{"formula": "strontium yttrate", "sg": "#63", "xc": "r2SCAN", "elastic constant C44 [GPa]": 79.2, "elastic constant C55 [GPa]": 33.5, "elastic constant C66 [GPa]": 66.4}
{"formula": "β-pentalithium aluminate", "xc": "r2SCAN", "elastic constant C11 [GPa]": 168, "elastic constant C12 [GPa]": 46.6, "elastic constant C13 [GPa]": 52.4, "elastic constant C22 [GPa]": 165, "elastic constant C23 [GPa]": 48.3, "elastic constant C33 [GPa]": 160}
{"formula": "C10H8CuN2O6V2", "sg": "#2", "xc": "r2SCAN+rVV10", "elastic constant C44 [GPa]": 9.2, "elastic constant C55 [GPa]": 24.8, "elastic constant C66 [GPa]": 12.2, "elastic constant C14 [GPa]": 1.8, "elastic constant C15 [GPa]": 7.8, "elastic constant C16 [GPa]": 8.2}
{"formula": "In1 Pd4 Pt1", "sg": "#65", "xc": "r2SCAN", "elastic constant C11 [GPa]": 218, "elastic constant C12 [GPa]": 171, "elastic constant C13 [GPa]": 156, "elastic constant C22 [GPa]": 215, "elastic constant C23 [GPa]": 162, "elastic constant C33 [GPa]": 218}
{"formula": "Cs1 S2 Sc1", "sg": "#166", "xc": "r2SCAN+rVV10", "elastic constant C11 [GPa]": 96.9, "elastic constant C12 [GPa]": 27.9, "elastic constant C13 [GPa]": 28.4, "elastic constant C33 [GPa]": 116, "elastic constant C44 [GPa]": 32.0, "elastic constant C14 [GPa]": 11.0}
{"formula": "Co1 Ga6 Rh5", "sg": "#71", "xc": "r2SCAN", "elastic constant C44 [GPa]": 84.7, "elastic constant C55 [GPa]": 50.9, "elastic constant C66 [GPa]": 87.6}
{"formula": "MoRh2Pt", "sg": "Amm2", "xc": "r2SCAN", "elastic constant C44 [GPa]": 131, "elastic constant C55 [GPa]": 98.1, "elastic constant C66 [GPa]": 95.6}
{"formula": "In2 Ir1 Pt2 Sn1 Y3", "sg": "#38", "xc": "r2SCAN", "elastic constant C44 [GPa]": 45.1, "elastic constant C55 [GPa]": 51.9, "elastic constant C66 [GPa]": 54.2}
{"formula": "Ba1 Cu1 O6 Se2", "sg": "#15", "xc": "r2SCAN", "elastic constant C11 [GPa]": 45.5, "elastic constant C12 [GPa]": 30.7, "elastic constant C13 [GPa]": 35.8, "elastic constant C22 [GPa]": 77.2, "elastic constant C23 [GPa]": 49.6, "elastic constant C33 [GPa]": 101}
{"formula": "F6 Pt1 Ti1", "sg": "#12", "xc": "r2SCAN+rVV10", "elastic constant C11 [GPa]": 34.7, "elastic constant C12 [GPa]": 28.9, "elastic constant C13 [GPa]": 27.5, "elastic constant C22 [GPa]": 122, "elastic constant C23 [GPa]": 40.6, "elastic constant C33 [GPa]": 48.8}
{"formula": "B1 O4 Sr1 Y1", "sg": "#62", "xc": "r2SCAN", "elastic constant C44 [GPa]": 29.4, "elastic constant C55 [GPa]": 78.4, "elastic constant C66 [GPa]": 33.1}
{"formula": "ordered BaPt3As0.5P0.5", "sg": "#166", "xc": "r2SCAN", "elastic constant C11 [GPa]": 181, "elastic constant C12 [GPa]": 98.3, "elastic constant C13 [GPa]": 101, "elastic constant C33 [GPa]": 162, "elastic constant C44 [GPa]": 29.7, "elastic constant C14 [GPa]": -8.2}
{"formula": "B1 Ba1 S3", "sg": "#1", "xc": "r2SCAN+rVV10", "elastic constant C45 [GPa]": -2.8, "elastic constant C46 [GPa]": -1.1, "elastic constant C56 [GPa]": 0.0}
{"formula": "Ge2 S3 Sb1", "sg": "#11", "xc": "r2SCAN+rVV10", "elastic constant C44 [GPa]": 18.9, "elastic constant C55 [GPa]": 20.1, "elastic constant C66 [GPa]": 18.5, "elastic constant C15 [GPa]": -0.2, "elastic constant C25 [GPa]": 1.9, "elastic constant C35 [GPa]": 4.8}
{"formula": "B1 lithium chloride", "xc": "r2SCAN", "elastic constant C11 [GPa]": 60.7, "elastic constant C12 [GPa]": 21.9, "elastic constant C44 [GPa]": 27.4, "experimental value": "C11 49.4 GPa (single crystal, 300 K), C12 22.8 GPa (NaCl structure, single crystal, 298 K, adiabatic, ultrasonic), C44 24.95 GPa (single crystal, 295 K)"}
{"formula": "Ba1 Ge2 Pt1 Sn1", "sg": "#107", "xc": "r2SCAN", "elastic constant C11 [GPa]": 126, "elastic constant C12 [GPa]": 58.6, "elastic constant C13 [GPa]": 54.3, "elastic constant C33 [GPa]": 126, "elastic constant C44 [GPa]": 40.2, "elastic constant C66 [GPa]": 38.3}
{"formula": "C2H9N4O5P", "sg": "#2", "xc": "r2SCAN+rVV10", "elastic constant C11 [GPa]": 49.2, "elastic constant C12 [GPa]": 28.3, "elastic constant C13 [GPa]": 10.1, "elastic constant C22 [GPa]": 43.3, "elastic constant C23 [GPa]": 13.4, "elastic constant C33 [GPa]": 28.9}
{"formula": "Al2 Ba1 Mg1 Zn1", "sg": "#44", "xc": "r2SCAN", "elastic constant C11 [GPa]": 95.5, "elastic constant C12 [GPa]": 15.9, "elastic constant C13 [GPa]": 33.8, "elastic constant C22 [GPa]": 91.1, "elastic constant C23 [GPa]": 27.7, "elastic constant C33 [GPa]": 76.1}
{"formula": "Al1 Fe3 Zr2", "sg": "#194", "xc": "r2SCAN", "elastic constant C11 [GPa]": 265, "elastic constant C12 [GPa]": 74.1, "elastic constant C13 [GPa]": 59.9, "elastic constant C33 [GPa]": 247, "elastic constant C44 [GPa]": 62.0}
{"formula": "CsCl-type GdRh", "xc": "r2SCAN", "elastic constant C11 [GPa]": 156, "elastic constant C12 [GPa]": 85.6, "elastic constant C44 [GPa]": 31.4}
{"formula": "ordered TiCo2Ga0.5Al0.5", "sg": "#123", "xc": "r2SCAN", "elastic constant C11 [GPa]": 338, "elastic constant C12 [GPa]": 68.8, "elastic constant C13 [GPa]": 119, "elastic constant C33 [GPa]": 285, "elastic constant C44 [GPa]": 140, "elastic constant C66 [GPa]": 101}
{"formula": "C5H11MnNO6", "sg": "Cc", "xc": "r2SCAN+U+rVV10", "elastic constant C11 [GPa]": 44.6, "elastic constant C12 [GPa]": 26.3, "elastic constant C13 [GPa]": 20.2, "elastic constant C22 [GPa]": 49.2, "elastic constant C23 [GPa]": 22.0, "elastic constant C33 [GPa]": 25.5}
{"formula": "InSe", "sg": "Pnnm", "xc": "r2SCAN+rVV10", "elastic constant C44 [GPa]": 20.4, "elastic constant C55 [GPa]": 20.0, "elastic constant C66 [GPa]": 30.3}
{"formula": "Co5 Cu1 Ti4", "sg": "#123", "xc": "r2SCAN", "elastic constant C11 [GPa]": 276, "elastic constant C12 [GPa]": 115, "elastic constant C13 [GPa]": 102, "elastic constant C33 [GPa]": 286, "elastic constant C44 [GPa]": 98.9, "elastic constant C66 [GPa]": 112}
{"formula": "C14 Laves phase Na2Ba", "sg": "P63/mmc", "xc": "r2SCAN", "elastic constant C11 [GPa]": 14.8, "elastic constant C12 [GPa]": 6.5, "elastic constant C13 [GPa]": 4.1, "elastic constant C33 [GPa]": 15.9, "elastic constant C44 [GPa]": 5.0}
{"formula": "Fe1 Mn1", "sg": "#74", "xc": "r2SCAN", "elastic constant C44 [GPa]": 116, "elastic constant C55 [GPa]": 135, "elastic constant C66 [GPa]": 40.7}
{"formula": "La1 O6 Sr2 Ta1", "sg": "#14", "xc": "r2SCAN", "elastic constant C44 [GPa]": 62.2, "elastic constant C55 [GPa]": 52.6, "elastic constant C66 [GPa]": 68.8, "elastic constant C15 [GPa]": -3.0, "elastic constant C25 [GPa]": 15.0, "elastic constant C35 [GPa]": -15.3}
{"formula": "Ba1 Ge1 Mg1 S4", "sg": "#11", "xc": "r2SCAN+rVV10", "elastic constant C44 [GPa]": 17.9, "elastic constant C55 [GPa]": 24.0, "elastic constant C66 [GPa]": 13.7, "elastic constant C15 [GPa]": -11.2, "elastic constant C25 [GPa]": -3.6, "elastic constant C35 [GPa]": 3.1}
{"formula": "magnesium gallium oxide", "sg": "#8", "xc": "r2SCAN", "elastic constant C11 [GPa]": 334, "elastic constant C12 [GPa]": 128, "elastic constant C13 [GPa]": 109, "elastic constant C22 [GPa]": 349, "elastic constant C23 [GPa]": 109, "elastic constant C33 [GPa]": 359}
{"formula": "Cu2 Ga3 Sr1", "sg": "#63", "xc": "r2SCAN", "elastic constant C44 [GPa]": 63.5, "elastic constant C55 [GPa]": 52.5, "elastic constant C66 [GPa]": 50.1}
{"formula": "beta-zinc(II) oxalate", "xc": "r2SCAN", "elastic constant C11 [GPa]": 287, "elastic constant C12 [GPa]": 35.5, "elastic constant C13 [GPa]": 51.9, "elastic constant C22 [GPa]": 46.1, "elastic constant C23 [GPa]": 28.0, "elastic constant C33 [GPa]": 67.2}
{"formula": "Pt1 Si2 Zr1", "sg": "#63", "xc": "r2SCAN", "elastic constant C11 [GPa]": 225, "elastic constant C12 [GPa]": 111, "elastic constant C13 [GPa]": 122, "elastic constant C22 [GPa]": 311, "elastic constant C23 [GPa]": 141, "elastic constant C33 [GPa]": 253}